Gd3ZrO (No. 221) | DFT-r2SCAN | net magnetic moment 0.0 μB/atom
CuZn(110)/1L-WS2 contact | r2SCAN+rVV10 | unrelaxed work of separation 0.503 J/m² | spacing 2.60 Å | work function of the contact 4.74 eV | change of vacuum level on adding the sheet -0.335 eV